According to binary-encounter-Bethe (BEB) theory on Hartree-Fock orbitals with an ωB97M-V threshold, gaseous Ge(SH)3 (name: tris(sulfanyl)germanium) (remark: not checked against measurements) has a total electron-impact ionization cross section at 10 eV of 0.312 Å², a total electron-impact ionization cross section at 12 eV of 1.19 Å², a total electron-impact ionization cross section at 15 eV of 3.47 Å², a total electron-impact ionization cross section at 20 eV of 7.31 Å², a total electron-impact ionization cross section at 30 eV of 11.9 Å² and a total electron-impact ionization cross section at 50 eV of 15.0 Å². According to binary-encounter-Bethe (BEB) theory on Hartree-Fock orbitals with an ωB97M-V threshold, gaseous Rh(CO)(NO) (name: carbonyl(nitrosyl)rhodium) (remark: not checked against measurements; its ionization threshold is unsure; Hartree-Fock's electronic state may differ from DFT's) has a total electron-impact ionization cross section at 10 eV of 0.209 Å², a total electron-impact ionization cross section at 12 eV of 0.791 Å², a total electron-impact ionization cross section at 15 eV of 1.92 Å², a total electron-impact ionization cross section at 20 eV of 3.67 Å², a total electron-impact ionization cross section at 30 eV of 6.83 Å² and a total electron-impact ionization cross section at 50 eV of 9.77 Å². At the binary-encounter-Bethe (BEB) theory on Hartree-Fock orbitals with an ωB97M-V threshold level, gaseous InOBr (name: bromooxoindium) (remark: not checked against measurements) shows a total electron-impact ionization cross section at 10 eV of 0.133 Å², a total electron-impact ionization cross section at 12 eV of 0.613 Å², a total electron-impact ionization cross section at 15 eV of 1.94 Å², a total electron-impact ionization cross section at 20 eV of 4.16 Å², a total electron-impact ionization cross section at 30 eV of 6.76 Å² and a total electron-impact ionization cross section at 50 eV of 9.05 Å². At the binary-encounter-Bethe (BEB) theory on Hartree-Fock orbitals with an ωB97M-V threshold level, gaseous MgCp2 (name: bis(cyclopentadienyl)magnesium) (remark: not checked against measurements) shows a total electron-impact ionization cross section at 10 eV of 1.11 Å², a total electron-impact ionization cross section at 12 eV of 2.73 Å², a total electron-impact ionization cross section at 15 eV of 5.00 Å², a total electron-impact ionization cross section at 20 eV of 9.93 Å², a total electron-impact ionization cross section at 30 eV of 17.2 Å² and a total electron-impact ionization cross section at 50 eV of 23.1 Å². According to binary-encounter-Bethe (BEB) theory on Hartree-Fock orbitals with an ωB97M-V threshold, gaseous SnH3(OMe) (name: trihydrido(methoxo)tin) (remark: not checked against measurements) has a total electron-impact ionization cross section at 10 eV of 0.0193 Å², a total electron-impact ionization cross section at 12 eV of 0.253 Å², a total electron-impact ionization cross section at 15 eV of 1.25 Å², a total electron-impact ionization cross section at 20 eV of 3.33 Å², a total electron-impact ionization cross section at 30 eV of 6.42 Å² and a total electron-impact ionization cross section at 50 eV of 8.79 Å². According to binary-encounter-Bethe (BEB) theory on Hartree-Fock orbitals with an ωB97M-V threshold, gaseous WO2(NEtMe)2 (name: bis(ethylmethylamido)dioxotungsten) (remark: not checked against measurements; Hartree-Fock's electronic state may differ from DFT's) has a total electron-impact ionization cross section at 10 eV of 0.276 Å², a total electron-impact ionization cross section at 12 eV of 0.685 Å², a total electron-impact ionization cross section at 15 eV of 2.14 Å², a total electron-impact ionization cross section at 20 eV of 7.22 Å², a total electron-impact ionization cross section at 30 eV of 15.6 Å² and a total electron-impact ionization cross section at 50 eV of 23.3 Å². At the binary-encounter-Bethe (BEB) theory on Hartree-Fock orbitals with an ωB97M-V threshold level, gaseous RuOBr3 (name: tribromooxoruthenium) (remark: not checked against measurements; Hartree-Fock's electronic state may differ from DFT's) shows a total electron-impact ionization cross section at 10 eV of 0.0442 Å², a total electron-impact ionization cross section at 12 eV of 0.549 Å², a total electron-impact ionization cross section at 15 eV of 2.71 Å², a total electron-impact ionization cross section at 20 eV of 6.59 Å², a total electron-impact ionization cross section at 30 eV of 11.7 Å² and a total electron-impact ionization cross section at 50 eV of 15.6 Å². At the binary-encounter-Bethe (BEB) theory on Hartree-Fock orbitals with an ωB97M-V threshold level, gaseous AsBr2 (name: arsenic dibromide) (remark: not checked against measurements) shows a total electron-impact ionization cross section at 10 eV of 0.199 Å², a total electron-impact ionization cross section at 12 eV of 0.729 Å², a total electron-impact ionization cross section at 15 eV of 2.68 Å², a total electron-impact ionization cross section at 20 eV of 5.75 Å², a total electron-impact ionization cross section at 30 eV of 9.27 Å² and a total electron-impact ionization cross section at 50 eV of 11.5 Å². At the binary-encounter-Bethe (BEB) theory on Hartree-Fock orbitals with an ωB97M-V threshold level, gaseous GaCl2(dmp) (name: dichloro(3-dimethylaminopropyl)gallium) (remark: not checked against measurements) shows a total electron-impact ionization cross section at 10 eV of 0.0606 Å², a total electron-impact ionization cross section at 12 eV of 0.484 Å², a total electron-impact ionization cross section at 15 eV of 2.65 Å², a total electron-impact ionization cross section at 20 eV of 7.65 Å², a total electron-impact ionization cross section at 30 eV of 15.2 Å² and a total electron-impact ionization cross section at 50 eV of 21.7 Å². According to binary-encounter-Bethe (BEB) theory on Hartree-Fock orbitals with an ωB97M-V threshold, gaseous Sn(OtBu)4 (name: tetrakis(tert-butoxo)tin) (remark: not checked against measurements) has a total electron-impact ionization cross section at 10 eV of 0.189 Å², a total electron-impact ionization cross section at 12 eV of 0.924 Å², a total electron-impact ionization cross section at 15 eV of 4.03 Å², a total electron-impact ionization cross section at 20 eV of 14.5 Å², a total electron-impact ionization cross section at 30 eV of 31.3 Å² and a total electron-impact ionization cross section at 50 eV of 46.2 Å². At the binary-encounter-Bethe (BEB) theory on Hartree-Fock orbitals with an ωB97M-V threshold level, gaseous IrMeCl3 (name: trichloro(methyl)iridium) (remark: not checked against measurements; Hartree-Fock's electronic state may differ from DFT's) shows a total electron-impact ionization cross section at 10 eV of 0.0360 Å², a total electron-impact ionization cross section at 12 eV of 0.245 Å², a total electron-impact ionization cross section at 15 eV of 1.67 Å², a total electron-impact ionization cross section at 20 eV of 5.44 Å², a total electron-impact ionization cross section at 30 eV of 10.8 Å² and a total electron-impact ionization cross section at 50 eV of 15.4 Å². According to binary-encounter-Bethe (BEB) theory on Hartree-Fock orbitals with an ωB97M-V threshold, gaseous InI2 (name: indium diiodide) (remark: not checked against measurements) has a total electron-impact ionization cross section at 10 eV of 0.296 Å², a total electron-impact ionization cross section at 12 eV of 1.90 Å², a total electron-impact ionization cross section at 15 eV of 4.82 Å², a total electron-impact ionization cross section at 20 eV of 8.50 Å², a total electron-impact ionization cross section at 30 eV of 12.2 Å² and a total electron-impact ionization cross section at 50 eV of 14.4 Å².